Calculated properties

According to ωB97M-V/SMD//B3LYP-D4, the wet-etch step in which aqueous H₂F₃⁻ breaks the Ge-Si bond of the SiGe cluster model GeH₂(SiH₃)-SiH₃ (3 extra explicit H2O, [etchant] = 1 M, direct route, no adduct) (remark: this method missed its lab check) has an electronic energy of the entrance-channel complex relative to the separated-reactant asymptote of -20.7 kJ/mol, an electronic energy of the transition state relative to the separated reactants (Ge-F forms, Ge-Si breaks and 2 H transfers) of 118.9 kJ/mol and an electronic energy of the product complex relative to the isolated reactants of -29.0 kJ/mol.
According to ωB97M-V/SMD//B3LYP-D4, the Ge-S hydrolysis step in acidic wet etching of GeS₂ (modeled by the GeH₂(OH)-SGeH₃ cluster) with aqueous H₃O⁺ (3 extra explicit H2O, [etchant] = 1 M, direct route, no adduct) (remark: this method missed its lab check; probably too high, as the hydronium must stay beside the bond) has an electronic energy of the entrance-channel complex relative to the separated-reactant asymptote of -42.2 kJ/mol, an electronic energy of the transition state relative to the separated reactants (Ge-O forms, Ge-S breaks and 2 H transfers) of 48.9 kJ/mol and an electronic energy of the product complex relative to the isolated reactants of -10.7 kJ/mol.
At the ωB97M-V/SMD//B3LYP-D4 level, the wet-etch step in which aqueous H₂PO₄⁻ breaks the Hf-O bond of the HfO₂ cluster model Hf(OH)₃-OHf(OH)₃ (3 extra explicit H2O, [etchant] = 1 M, incoming ligand coordinates to the metal first) (remark: this method missed its lab check; includes the metal's uptake of water; the metal may hold too few waters; forms with a further bridge, which can be much lower, were left out) shows an electronic energy of the entrance-channel complex relative to the separated-reactant asymptote of -138.6 kJ/mol, an electronic energy of TS1 (Hf–O bond formation) relative to the isolated reactants of -147.4 kJ/mol, an electronic energy of the first intermediate (bond intact, new non-water ligand on the metal) relative to the separated reactants of -157.8 kJ/mol, a relative electronic energy of TS2 (H transfer, separated reactants as zero) of -156.0 kJ/mol, a second-intermediate electronic energy (bond not yet cleaved, incoming non-water group coordinated to the metal, zero at infinitely separated reactants) of -205.6 kJ/mol and an electronic energy of the third transition state (2 hydrogen transfers) with respect to the isolated reactants of -149.5 kJ/mol.
According to ωB97M-V/SMD//B3LYP-D4, the Si–H bond-breaking reaction of SiGe with HF in aqueous media (cluster model: SiH₂(GeH₃)–H) (3 additional explicit H₂O, etchant at 1 mol L⁻¹, associative reaction path) (remark: this method missed its lab check) has an electronic energy of the entrance-channel complex relative to the separated-reactant asymptote of -16.3 kJ/mol, a ΔE_elec of TS1 (Si–F formation, 2 H transfers) vs. separated reactants of 34.1 kJ/mol, an electronic energy of the adduct intermediate relative to the separated reactants of 32.3 kJ/mol, an electronic energy of transition state 2, where the silicon–hydrogen bond breaks and hydrogen is transferred, relative to infinitely separated reactants of 44.4 kJ/mol and an electronic energy of the product complex relative to the isolated reactants of -66.5 kJ/mol.
According to ωB97M-V/SMD//B3LYP-D4, the breaking of the Si-Ge bond in a cluster model of SiGe, SiH(GeH₃)(OH)-GeH₃, on reaction with F⁻ in the aqueous phase (3 additional explicit H₂O, etchant at 1 mol L⁻¹, associative reaction path) (remark: this method missed its lab check) has an electronic energy of the entrance-channel complex relative to the separated-reactant asymptote of -48.0 kJ/mol, an electronic energy of TS1 (Si–F bond formation) relative to the isolated reactants of -31.3 kJ/mol, an electronic energy change from the separated reactants to the first intermediate (adduct) of -45.0 kJ/mol, an electronic energy of the second saddle point (Si-Ge breaking) relative to the separated-reactant asymptote of -36.9 kJ/mol, an electronic energy of the bond-cleaved second intermediate (new substituent at the center) measured from the reactants at infinite separation of -41.9 kJ/mol and an electronic energy of the hydrogen-transfer transition state (TS3) referenced to the infinitely separated reactants of -15.5 kJ/mol.
According to ωB97M-V/SMD//B3LYP-D4, the aqueous cleavage of the Ge-Ge bond of GeH2(GeH3)-GeH3 (a cluster model of germanium) by OH⁻ (3 further explicit waters, etchant at 1 mol/L, direct path with no adduct) (remark: this method missed its lab check) has an electronic energy of the entrance-channel complex relative to the separated-reactant asymptote of -23.4 kJ/mol, an electronic energy ΔE of the intermediate (scissile bond broken, incoming group attached to the center) with respect to the free reactants of 20.4 kJ/mol, a relative electronic energy of TS2 (H transfer, separated reactants as zero) of 63.9 kJ/mol and an electronic energy of the product complex relative to the isolated reactants of -7.3 kJ/mol.
At the ωB97M-V/SMD//B3LYP-D4 level, the aqueous cleavage of the Si-O bond of Si(OSiH3)2(CH3)-OSiH3 (a cluster model of a low-k organosilicate) by HF2⁻ (3 further explicit waters, etchant at 1 mol/L, associative path) (remark: this method missed its lab check) shows an electronic energy of the entrance-channel complex relative to the separated-reactant asymptote of -29.6 kJ/mol, an electronic energy of TS1 (Si–F bond formation) relative to the isolated reactants of -12.3 kJ/mol, an electronic energy of the adduct intermediate relative to the separated reactants of -23.6 kJ/mol, a ΔE(TS2, Si–O cleavage + H transfer) vs. separated reactants of -7.5 kJ/mol and an electronic energy of the product complex relative to the isolated reactants of -33.1 kJ/mol.
At the ωB97M-V/SMD//B3LYP-D4 level, the Si-N cleavage reaction in silicon nitride wet etching by aqueous OH⁻ (model cluster Si(NH₂)₂(OH)-N(SiH₃)₂) (3 additional explicit H₂O, etchant at 1 mol L⁻¹, associative reaction path) (remark: this method missed its lab check) shows an electronic energy of the entrance-channel complex relative to the separated-reactant asymptote of -78.5 kJ/mol, an electronic energy of TS1 (Si–O bond formation) relative to the isolated reactants of -21.7 kJ/mol, an electronic energy of the adduct intermediate relative to the separated reactants of -65.4 kJ/mol, an electronic energy of the second saddle point (Si-N breaking) relative to the separated-reactant asymptote of -29.1 kJ/mol and an electronic energy of the product complex relative to the isolated reactants of -89.9 kJ/mol.